orthorhombic Zr2Rh5In (Pbam) / r²SCAN / nearest neighbours (Zr–Rh) 2.69 Å / nearest neighbours (Rh–In) 2.72 Å / nearest neighbours (Rh–Rh) 2.79 Å